crystal & symmetry & case & theory & remark & result \\
\hline
aqueous cleavage of the Si-O bond of Si(OH)2-O in the ring Si(OH)2O(SiH2O)4 (a cluster model of SiO2) by water (helped by H3PO4) & - & associative pathway, 3 additional explicit waters, etchant concentration 1 mol/L & ωB97M-V/C-PCM//B3LYP-D4 & this method missed its lab check & ΔG(separated reactants → reactant complex) at 25 °C 15.0 kJ mol⁻¹; G(TS1) − G(separated reactants) for Si–O formation at 25 °C 69.7 kJ mol⁻¹; ΔG(INT1, adduct) at 25 °C relative to separated reactants 53.2 kJ mol⁻¹; Gibbs free energy change from the separated reactants to the second intermediate, an adduct, at 25 °C 90.5 kJ mol⁻¹; TS3 free energy vs. free reactants (H transfer with Si-O bond rupture, 25 °C) 99.9 kJ mol⁻¹; ΔG(separated reactants → product complex) at 25 °C 31.4 kJ mol⁻¹ \\
unsupported orthorhombic SnO2(100) film (α-PbO2 type, Pbcn, 10 cation layers) & - & orientation given in the axes of a 4.7 × 5.7 × 5.2 Å cell, both faces clean & r²SCAN+rVV10 & not checked against measurements & surface energy (mean of both faces) 2.15 J m-2; relative energy with respect to the bulk rutile phase (P42/mnm) 443.0 meV per cation; E_bulk(parent crystal) − E_bulk(rutile, P42/mnm) 41.3 meV per cation; absolute vacuum-level difference between the two surfaces 0.00 eV \\
lone manganese adatom on suspended monolayer graphene with a subnanometre one-ring pore (six C atoms removed) whose 6 edge atoms are each capped by one fluorine atom & - & - & r²SCAN+rVV10 & this method missed its lab check; the top is a crossing of two electronic states & ΔE_TS for atom permeation, referenced to the gas-phase atom 0.33 eV; ΔE_TS for passing through the sheet (ref. bulk Mn) 3.78 eV; saddle-point energy for permeation through the sheet, relative to an adatom on the pristine sheet 0.74 eV \\
gaseous Ta(O)Me2⁻ & - & singlet, anion of: dimethyloxotantalum & PBE0-D3(BJ)//ωB97X-D3(BJ) & - & singlet–triplet electronic energy gap (E_T − E_S) 0.32 eV \\
[SnF2(OH)3(H2O)]⁻(aq) & - & octahedral, S = 0 & ωB97M-V/SMD//B3LYP-D4 with no outer waters & - & Sn–F Wiberg bond index 0.43; lowest Sn–OH Wiberg bond index 0.58; maximum Sn–OH Wiberg bond index 0.59; Sn–OH2 Wiberg bond index 0.24 \\
pseudomorphic Ru on Pd(111) & - & 1 monolayer & r²SCAN+rVV10 & the slab's magnetism may be an artefact & electron work function 5.27 eV; minimum interatomic distance between the first monolayer and substrate Pd 2.68 Å; net Bader charge per atom of the first layer 0.08 e; abs(μ_spin) per atom (Hirshfeld, top layer) 1.55 μB; E_d − E_F of the surface layer -1.25 eV \\
amorphous InGaZnO4 & - & O atom (bonded to 1 In, 1 Ga and 2 Zn; to 1 In, 1 Ga and 1 Zn without the defect; 3.06 Å from the defect) at interstitial H (charge -1; as a hydroxyl; nearest metals Zn at 2.4 Å, Ga at 2.5 Å, Ga at 2.7 Å, Zn at 2.9 Å and Zn at 2.9 Å) & r²SCAN & such values missed their lab check; a learned potential made the glass; it may ionize in a larger cell; metals trap two of the electrons, and in HSE06 such forms are almost never as stable as charge +1 & electric quadrupole coupling constant C_Q of the O-17 nucleus -3.34 MHz; EFG tensor asymmetry 0.36 \\
the reaction CHC* → C2* + H* on Mo(110) precovered with 14.3 O per nm² & - & 1.12 nm² cell & r²SCAN+rVV10//rev-vdW-DF2 & the same calculation in rev-vdW-DF2 missed its lab check on clean surfaces' barriers; the surface itself rearranges; the layer rearranges into a higher form than its reference, and a lower one may exist; the search may have missed a lower arrangement of the layer; no saddle, and the path may rise further & activation energy along the proposed path, from the adsorbed reactant 2.23 eV \\
gas-phase dissociative ionization e⁻ + ZnCl(Me-amd) → ZnCl + Me-amd⁺ (rearranged) + 2 e⁻ & - & Me-amd: N,N'-dimethylacetamidinato & ωB97M-V//ωB97X-D3(BJ) & not checked against measurements & thermochemical onset at 0 K 11.88 eV \\
α-cristobalite SiO2(101) with 4.9 single silanols per nm² & - & O atom (in Cl3H2HfO3Sn; bonded to H, Sn and Hf) of the adsorbed product of the step Sn-O-H* + HfCl4 → Sn-O-HfCl3* + HCl (earlier: SnCl4 binds at O-H and loses Cl as HCl, then H2O replaces the grafted group's Cl with OH, releasing HCl (three times)), coverage 0.61 per nm² & r²SCAN ΔSCF on r²SCAN+rVV10 geometries & not checked against measurements; the product may have lower forms & O 1s chemical shift referenced to the oxygen atom bonded to 2 H in the free H2O molecule -1.36 eV; O 1s binding-energy shift excluding final-state relaxation, relative to O coordinated to 2 H in gaseous H2O 1.35 eV; core-hole screening part of the O 1s CLS relative to O coordinated to 2 H in an isolated H2O molecule -2.71 eV \\
excess oxygen atom in a-Ti42Si8N50 & - & in one cell, at the highest saddle of the easiest endless path, with nearby atoms Si 1.72, Ti 2.15, Ti 2.19, Ti 2.71 Å away, without zero-point energy & RPBE on rescaled r²SCAN geometries & not checked against measurements; a saddle's energy may be too low, if the glass itself settled; for H in metallic glasses such barriers are mostly above the measured ones; a learned potential made the glass & activation energy for permeation per atom relative to triplet O2 gas -0.77 eV; activation energy for diffusion 3.06 eV \\
Si(111) surface with each topmost Si atom bonded to one H atom & - & etch step (*Si)3Si• + CHF3(g) → (*Si)3SiF + CHF2(g) (the dangling bond taking F from CHF3), cell area 1.15 nm² & r²SCAN+rVV10 & not checked against measurements & energy change on adsorption of the intact reactant (negative if bound) -0.15 eV; relative energy of the separated products (separated reactants = 0) -0.38 eV; adsorbed product complex energy with respect to the isolated reactants -0.53 eV; desorption energy E_des of the volatile product 0.16 eV \\
a free-standing (001) film of 2 cation layers cut from polar orthorhombic (Pca21) ZrO2 & - & polar axis c, with 1 × (OH⁻ added on the positive face and H⁺ added on the negative face) per 27 Å² cell & LDA on r²SCAN+rVV10 geometries & not checked against measurements; it may have no barrier to the lower form; only metastable & surface energy (mean of both faces, relative to the crystal and free H2O at 0 K) 1.15 J m-2; ΔE vs. bulk m-phase (P21/c) and free H2O at 0 K 996.2 meV per cation \\
aqueous cleavage of the Si-O bond of Si(OH)3-OH by HF with HCl & - & 3 additional explicit water molecules, 1 M preassociated etchant, associative pathway & ωB97M-V/C-PCM//B3LYP-D4 & this method missed its lab check & Gibbs free energy barrier at 25 °C (largest rise from the reactants or any preceding minimum) 60.8 kJ mol⁻¹; log10(k_Eyring/s⁻¹) per bond at 25 °C with 1 mol/L pre-associated etchant 2.1 \\
amorphous Al2O3 with 7.2 OH/nm² & - & reaction O-H* + MoF6 → O-MoF5* + HF at a full inhibitor layer of butylphosphonic acid (bound by BuPO3H2 + OH* → PC4H10O3* + H2O; 5.4 per nm²), less one molecule per cell,, surface cell area 1.11 nm² & rev-vdW-DF2//r²SCAN+rVV10 & not checked against measurements; one patch of a glass that a learned potential made; the reference layer relaxed to a lower form; the slab has a lower form & E_TS relative to the separated reactants 0.54 eV; E_TS − E_IS, with the adsorbed state as initial state (IS) 1.18 eV; change in transition-state energy on inhibition, inhibited minus uninhibited, most favourable site on each surface 1.38 eV; energy change of reaction from isolated reactants to adsorbed products -0.47 eV; overall energy change of reaction from isolated reactants to isolated products -0.11 eV \\
pristine copper (111) substrate & - & surface Cu atom (bonded to 9 Cu, and to Br of the adsorbate; level with the adsorbate-free surface's top heavy atom; one of 6 alike) beside reacted Br2 (split into 2 × Br (on Cu)), at a coverage of 1.14/nm² & RPBE ΔSCF on r²SCAN+rVV10 geometries & other products may be lower & Cu 2p3/2 XPS peak position on a Fermi-referenced binding-energy scale calibrated with one measured line 932.62 eV; XPS chemical shift of Cu 2p3/2 from the substrate component -0.19 eV \\
La-substituted wurtzite GaN (8.33% cation-site substitution) & - & (0001) layer under equibiaxial strain of 0%, one Ga44La4N48 special quasi-random cell, domain-wall-free polarity inversion through the h-BN-like layered structure & r²SCAN+rVV10 & - & transition-state cell volume normalised by the number of cation sites 24.40 Å^3; axial ratio c/a of the saddle-point configuration 1.644; calculated electronic band gap (at the transition state) 1.96 eV \\
amorphous phosphosilicate with a 1:8 phosphorus-to-silicon atom ratio (represented by Si32P4O74) & - & reaction P-O + HF → P-F + H-O of one molecule with one P-O bond, attack on P in one PO4 unit, breaking a representative 1.56 Å bond to the O that bridges 1 P and 1 Si at 143° & r²SCAN+rVV10 & this method missed its lab check on reaction energies; the glass is a bond-switching model & G(products) − G(reactants) at 25 °C with each gas at 1 bar 0.30 eV; G(products) − G(reactants) at 400 °C with each gas at 1 bar 0.88 eV; G(products) − G(reactants) at 900 °C with each gas at 1 bar 1.62 eV \\
Ta & Im-3m & Na migration by the vacancy mechanism, on Ta's site, paired with a vacancy of Ta & RPBE on r²SCAN geometries & the same calculation in r2SCAN missed its lab check on differences between solutes & Q with thermal equilibrium vacancies 3.20 eV; Q at fixed vacancy concentration 0.25 eV \\
an isolated pair of neutral Ag and Hf atoms & - & lowest electronic state found, spin-unrestricted & scalar-relativistic r²SCAN & spin-contaminated, so the true ground state's may differ & net number of unpaired spins at a separation of 2.4 Å 1 \\
silicon nitride wet-etch step in which aqueous HF with H3PO4 breaks the Si-N bond of the model cluster SiF3-N(SiH3)2 & - & 3 additional explicit water molecules, 1 M preassociated etchant, associative pathway & ωB97M-V/SMD//B3LYP-D4 & this method missed its lab check; the change with temperature is unreliable; ωB97M-V's Si-N barriers are far below those from measured etch rates & Gibbs free energy of activation ΔG‡ at 80 °C for the greatest climb from the reactants or any previously reached minimum (whether or not on the path) 47.2 kJ mol⁻¹; log10(k_Eyring/s⁻¹) per bond at 80 °C with 1 mol/L pre-associated etchant 5.9; Gibbs free energy of activation ΔG‡ at 160 °C for the greatest climb from the reactants or any previously reached minimum (whether or not on the path) 59.2 kJ mol⁻¹; log10(k_Eyring/s⁻¹) per bond at 160 °C with 1 mol/L pre-associated etchant 5.8 \\
Al-doped Si (Fd-3m, 7.7×10²⁰ cm⁻³, 1.56 at.% substitutional Al) & - & neutral dopants on a regular lattice, r2SCAN cell of the dopant-free crystal, SOC off & TASK on r²SCAN geometries & not checked against measurements & Ω_cell × rms hole–dopant matrix element M_kk′ for k and k′ 0.58 Å⁻¹ apart at 0.29 eV from the band edge 82 eV Å³ \\
amorphous Ga2O3 & - & O atom (bonded to 3 Ga at 1.88 to 1.99 Å), defect-free, quenched sample 4 & r²SCAN with semicore states & such values missed their lab check; a learned potential made the glass & electric quadrupole coupling constant C_Q of the O-17 nucleus -5.33 MHz \\
AlN (wurtzite), Hf content 6.25% of cation sites, compensating cation vacancies 2.08% of cation sites & - & (0001)-oriented film at -3% biaxial strain, single Al44Hf3N48 special quasirandom structure & LDA & not checked against measurements & ε_11^S (static, ⊥ c) 8.38; static dielectric tensor component ε_33 at fixed strain 9.90 \\
amorphous HfO2 between Ti3AlC(001) electrodes & - & Hf atom (bonded to 5 O at 2.05 to 2.26 Å, 1 Al at 3.07 Å and 1 Ti at 3.16 Å; 2.1 Å into the amorphous HfO2 from the electrode's outer plane) in a stack & LAK ΔSCF on r²SCAN geometries & atoms' shifts narrowly missed their lab check; one small model of the interface; the stack's own moments are left out; a final state screened by an electron from the metal, up to 1 eV under the poorly screened one; the oxide's binding energies are probably too high & ΔE_B(Hf 4f) relative to HfF4 vapor (solid referred to the Fermi level, vapor to the vacuum level) -9.66 eV \\
gas-phase reaction B(NCO)3 → B(NCO)2 + NCO & - & - & a collision-limit estimate on ωB97M(2)//PBE0-D3(BJ) & not checked against measurements & log10 of an upper bound on the high-pressure rate constant in s⁻¹ at 200 °C -42.3; log10 of an upper bound on the high-pressure rate constant in s⁻¹ at 300 °C -31.6; log10 of an upper bound on the high-pressure rate constant in s⁻¹ at 400 °C -24.0 \\
SiO2/Si0.75Ge0.25(001) strained to Si & - & Si dangling bond (backed by two Si and one Ge, a centre of the Pb family) near the interface, Si0.75Ge0.25 side of interface 1, d = 0.9 Å & TASK & one site in one model; shallow levels aren't counted & thermodynamically stable charge state for E_F at the Si0.75Ge0.25 valence band maximum 0.00 e; equilibrium charge state with E_F at the conduction band edge of Si0.75Ge0.25 -1 e \\
gaseous SnCl2(NH2) & - & name: amidodichlorotin & CCSD(T)//ωB97X-D3(BJ) & not checked against measurements & vertical ionization potential 8.76 eV; adiabatic ionization energy 7.98 eV; electron affinity at the fixed neutral geometry 2.66 eV; adiabatic electron affinity EA_ad 3.45 eV; anion VDE 4.18 eV \\
CH3 adsorbed on Rh(211) & - & supercell area of 1.07 nm² & rev-vdW-DF2 & - & E_ads per adsorbate at 0.9 nm⁻² (average, negative = bound) -2.43 eV; E_ads per adsorbate at 2.8 nm⁻² (average, negative = bound) -2.42 eV; E_ads per adsorbate at 5.6 nm⁻² (average, negative = bound) -2.22 eV; E_ads per adsorbate at 7.5 nm⁻² (average, negative = bound) -2.14 eV; E_ads per adsorbate at 8.4 nm⁻² (average, negative = bound) -2.05 eV; E_ads per adsorbate at 9.4 nm⁻² (average, negative = bound) -1.96 eV \\
Ga-Zn-O in the amorphous phase (Ga:Zn at. ratio 1:1) & - & Zn atom (bonded to 3 O; to 4 O without the defect; 2.64 Å from the defect) at an O vacancy (charge 0; the missing O was bonded to 2 Ga and 2 Zn; nearest metals Zn at 1.7 Å, Ga at 1.8 Å, Ga at 1.8 Å, Zn at 2.6 Å and Zn at 3.1 Å) & r²SCAN & such values missed their lab check; a learned potential made the glass & ⁶⁷Zn C_Q 53.3 MHz; EFG tensor asymmetry 0.05 \\
monoclinic HfO2 & P21/c & complex formed by a fluorine substitutional on oxygen and a hydrogen interstitial defect, O site with 3 Hf ligands, mean bond length 2.08 Å, net spin moment 1 μB when the charge is -1 and 0 μB when it is -2, metastable geometry at charge -2 & HSE06 & one charge is never the lowest (negative U); one charge would lose its carrier to a band; from an extrapolated curve; such values missed their lab check & energy released on relaxing charge state -2 from the equilibrium geometry of charge state -1 to its own 0.64 eV; electron–phonon coupling strength (Huang–Rhys factor) in charge state -2, from the geometry of charge state -1 16 \\
pristine ruthenium (0001) substrate & - & surface Ru atom (bonded to 9 Ru, and to Cl and Mo of the adsorbate; 0.1 Å above the adsorbate-free surface's top heavy atom) beside reacted MoOCl4 (split into ClMoO (on Ru) and 3 × Cl (on Ru)), at a coverage of 0.99/nm² & r²SCAN+rVV10 & other products may be lower & d_min(Ru–Ru) 2.62 Å; largest bonded Ru–Ru distance 2.87 Å; substrate–adsorbate bond distance d(Ru–Cl) 2.47 Å; substrate–adsorbate bond distance d(Ru–Mo) 2.50 Å \\